DFT results

Compound	Symmetry	Functional	Result
HgSc2Tl	Fm-3m, No. 225	DFT (r2SCAN)	n(Sc 3d) per atom summed over filled states 1.9; Sc 3d-band center vs. EF (occupied states) -1.59 eV; n(Hg 5d) per atom summed over filled states 9.9; Hg 5d-band center vs. EF (occupied states) -7.87 eV; n(Tl 6s) per atom summed over filled states 1.5; Tl 6s-band center vs. EF (occupied states) -7.30 eV
Ag4F10Pa	I4/m, No. 87	DFT (r2SCAN)	n(F 2p) per atom summed over filled states 5.5; F 2p-band center vs. EF (occupied states) -4.22 eV
GaSbZr	Fdd2, No. 43	DFT (r2SCAN)	n(Sb 5s) per atom summed over filled states 1.5; Sb 5s-band center vs. EF (occupied states) -9.56 eV; n(Sb 5p) per atom summed over filled states 3.2; Sb 5p-band center vs. EF (occupied states) -3.42 eV
NbZn4Zr	F-43m, No. 216	DFT (r2SCAN)	n(Zr 4d) per atom summed over filled states 3.6; Zr 4d-band center vs. EF (occupied states) -1.73 eV; n(Nb 4d) per atom summed over filled states 4.8; Nb 4d-band center vs. EF (occupied states) -1.55 eV; n(Zn 3d) per atom summed over filled states 9.9; Zn 3d-band center vs. EF (occupied states) -7.41 eV